- hexagonal La2O3 (space group P-3m1), N on O's site, charge 0, spin 1/2, on the O site with 6 La at a mean 2.73 Å, about D3d symmetry, nucleus: La with 6 O at 2.35 to 2.73 Å and 1 N at 2.76 Å, 2.76 Å from the atom with the most spin, mean of 6 alike: PBEsol on HSE06 geometries (remark: the isotropic part lacks core polarization) isotropic hyperfine constant a$_{iso}$ of ¹³⁹La -5.22 MHz, axial component T of the ¹³⁹La A-tensor (A∥ = a$_{iso}$ + 2T) 10.5 MHz